DFT results

compound & space group & case & theory & remark & result \\
\hline
F6 Rb2 Th1 & P$\bar{6}$2m & negative charge carriers (e⁻) & r2SCAN + spin-orbit coupling & - & 900 K Seebeck coefficient when doped to 1e+18 carriers per cubic centimeter -790 μV/K; 900 K Seebeck coefficient when doped to 1e+19 carriers per cubic centimeter -592 μV/K; 900 K Seebeck coefficient when doped to 1e+20 carriers per cubic centimeter -394 μV/K; 900 K Seebeck coefficient when doped to 1e+21 carriers per cubic centimeter -202 μV/K \\
Ag1 La5 Se8 & I$\bar{4}$ & negative charge carriers (e⁻) & HSE06 + spin-orbit coupling & - & 900 K Seebeck coefficient when doped to 1e+18 carriers per cubic centimeter -614 μV/K; 900 K Seebeck coefficient when doped to 1e+19 carriers per cubic centimeter -417 μV/K; 900 K Seebeck coefficient when doped to 1e+20 carriers per cubic centimeter -233 μV/K; 900 K Seebeck coefficient when doped to 1e+21 carriers per cubic centimeter -116 μV/K \\
scheelite-type samarium orthoarsenate & - & p-type conduction & r2SCAN + spin-orbit coupling & - & 900 K Seebeck coefficient when doped to 1e+18 carriers per cubic centimeter 887 μV/K; 900 K Seebeck coefficient when doped to 1e+19 carriers per cubic centimeter 689 μV/K; 900 K Seebeck coefficient when doped to 1e+20 carriers per cubic centimeter 490 μV/K; 900 K Seebeck coefficient when doped to 1e+21 carriers per cubic centimeter 294 μV/K \\
ThNBr (thorium nitride bromide) & P4/nmm & p-type conduction & r2SCAN + spin-orbit coupling & - & 900 K Seebeck coefficient when doped to 1e+18 carriers per cubic centimeter 809 μV/K; 900 K Seebeck coefficient when doped to 1e+19 carriers per cubic centimeter 611 μV/K; 900 K Seebeck coefficient when doped to 1e+20 carriers per cubic centimeter 413 μV/K; 900 K Seebeck coefficient when doped to 1e+21 carriers per cubic centimeter 216 μV/K \\
O20 Sn9 Ti1 & C2/m & negative charge carriers (e⁻) & r2SCAN + spin-orbit coupling & - & 900 K Seebeck coefficient when doped to 1e+18 carriers per cubic centimeter -470 μV/K; 900 K Seebeck coefficient when doped to 1e+19 carriers per cubic centimeter -276 μV/K; 900 K Seebeck coefficient when doped to 1e+20 carriers per cubic centimeter -111 μV/K \\
ZnZr(SO4)3 & R3c & holes & HSE06 + spin-orbit coupling & The holes are so heavy that they may hop rather than move in bands, which the calculation assumes & 900 K Seebeck coefficient when doped to 1e+18 carriers per cubic centimeter 843 μV/K; 900 K Seebeck coefficient when doped to 1e+19 carriers per cubic centimeter 645 μV/K; 900 K Seebeck coefficient when doped to 1e+20 carriers per cubic centimeter 446 μV/K; 900 K Seebeck coefficient when doped to 1e+21 carriers per cubic centimeter 246 μV/K \\
Dion–Jacobson RbSr$_{2}$Nb$_{3}$O$_{10}$ & - & negative charge carriers (e⁻) & HSE06 + spin-orbit coupling & - & 900 K Seebeck coefficient when doped to 1e+18 carriers per cubic centimeter -526 μV/K; 900 K Seebeck coefficient when doped to 1e+19 carriers per cubic centimeter -328 μV/K; 900 K Seebeck coefficient when doped to 1e+20 carriers per cubic centimeter -134 μV/K \\
Y$_{2}$(SO$_{4}$)$_{3}$ (yttrium sulphate) & R$\bar{3}$c & negative charge carriers (e⁻) & r2SCAN + spin-orbit coupling & The electrons are so heavy that they may hop rather than move in bands, which the calculation assumes & 900 K Seebeck coefficient when doped to 1e+18 carriers per cubic centimeter -862 μV/K; 900 K Seebeck coefficient when doped to 1e+19 carriers per cubic centimeter -664 μV/K; 900 K Seebeck coefficient when doped to 1e+20 carriers per cubic centimeter -466 μV/K; 900 K Seebeck coefficient when doped to 1e+21 carriers per cubic centimeter -270 μV/K \\
stannite copper zinc tin sulphide & - & negative charge carriers (e⁻) & r2SCAN + spin-orbit coupling & The undoped crystal's own electrons and holes change the coefficient by 10 μV/K or more up to 10¹⁸ per cm³ at 600 K and up to 10¹⁹ at 900 K, and the second set's often at heavier doping and lower temperature too. Those values hang on the gap, and on giving electrons and holes the same relaxation time. r2SCAN usually makes a gap too narrow. HSE06 gives these bands a gap of 1.16 eV & 900 K Seebeck coefficient when doped to 1e+18 carriers per cubic centimeter -127 μV/K; 900 K Seebeck coefficient when doped to 1e+19 carriers per cubic centimeter -179 μV/K; 900 K Seebeck coefficient when doped to 1e+20 carriers per cubic centimeter -139 μV/K \\
KSbP2S6 & P21 & electrons & HSE06 + spin-orbit coupling & - & 900 K Seebeck coefficient when doped to 1e+18 carriers per cubic centimeter -734 μV/K; 900 K Seebeck coefficient when doped to 1e+19 carriers per cubic centimeter -536 μV/K; 900 K Seebeck coefficient when doped to 1e+20 carriers per cubic centimeter -337 μV/K; 900 K Seebeck coefficient when doped to 1e+21 carriers per cubic centimeter -136 μV/K \\
Al2 C1 Te1 & I$\bar{4}$2d & negative charge carriers (e⁻) & HSE06 + spin-orbit coupling & - & 900 K Seebeck coefficient when doped to 1e+18 carriers per cubic centimeter -490 μV/K; 900 K Seebeck coefficient when doped to 1e+19 carriers per cubic centimeter -296 μV/K; 900 K Seebeck coefficient when doped to 1e+20 carriers per cubic centimeter -130 μV/K \\
Ca3 Li1 O6 Sb1 & R$\bar{3}$c & p-type conduction & r2SCAN + spin-orbit coupling & - & 900 K Seebeck coefficient when doped to 1e+18 carriers per cubic centimeter 866 μV/K; 900 K Seebeck coefficient when doped to 1e+19 carriers per cubic centimeter 668 μV/K; 900 K Seebeck coefficient when doped to 1e+20 carriers per cubic centimeter 470 μV/K; 900 K Seebeck coefficient when doped to 1e+21 carriers per cubic centimeter 272 μV/K \\
GeP7 & P21/c & electrons & r2SCAN + spin-orbit coupling & The undoped crystal's own electrons and holes change the coefficient by 10 μV/K or more up to 10¹⁹ per cm³ at 900 K, and the second set's often at heavier doping and lower temperature too. Those values hang on the gap, and on giving electrons and holes the same relaxation time. r2SCAN usually makes a gap too narrow. HSE06 gives these bands a gap of 1.12 eV & 900 K Seebeck coefficient when doped to 1e+18 carriers per cubic centimeter -94 μV/K; 900 K Seebeck coefficient when doped to 1e+19 carriers per cubic centimeter -476 μV/K; 900 K Seebeck coefficient when doped to 1e+20 carriers per cubic centimeter -318 μV/K; 900 K Seebeck coefficient when doped to 1e+21 carriers per cubic centimeter -138 μV/K \\
Al1 In1 O6 Zn3 & R3m & negative charge carriers (e⁻) & r2SCAN + spin-orbit coupling & - & 900 K Seebeck coefficient when doped to 1e+18 carriers per cubic centimeter -474 μV/K; 900 K Seebeck coefficient when doped to 1e+19 carriers per cubic centimeter -279 μV/K; 900 K Seebeck coefficient when doped to 1e+20 carriers per cubic centimeter -110 μV/K \\
α-BeCl2 & Ibam & electrons & r2SCAN + spin-orbit coupling & - & 900 K Seebeck coefficient when doped to 1e+18 carriers per cubic centimeter -606 μV/K; 900 K Seebeck coefficient when doped to 1e+19 carriers per cubic centimeter -409 μV/K; 900 K Seebeck coefficient when doped to 1e+20 carriers per cubic centimeter -227 μV/K; 900 K Seebeck coefficient when doped to 1e+21 carriers per cubic centimeter -102 μV/K \\
Ba2BiTaO6 & R-3 & holes & HSE06 + spin-orbit coupling & - & 900 K Seebeck coefficient when doped to 1e+18 carriers per cubic centimeter 654 μV/K; 900 K Seebeck coefficient when doped to 1e+19 carriers per cubic centimeter 456 μV/K; 900 K Seebeck coefficient when doped to 1e+20 carriers per cubic centimeter 265 μV/K; 900 K Seebeck coefficient when doped to 1e+21 carriers per cubic centimeter 110 μV/K \\